Computed values

Task: estimate the r2SCAN+rVV10 result for monoclinic CeAg₂SnBr₈ [P2/m].
Answer: Bader volume averaged over Ag sites 19.9 Å3, Bader volume averaged over Ce sites 20.4 Å3, Bader volume averaged over Sn sites 20.4 Å3 and Bader volume averaged over Br sites 36.3 Å3